First-principles data

CsCdI2Br (C2) / PBE+SOC / formation energy -1.28 eV/atom
tetragonal CdSn3Cu2O6 (P4mm) / DFT-LDA (remark: doubtful: it includes the strain energy of another functional's geometry) / formation energy -1.09 eV/atom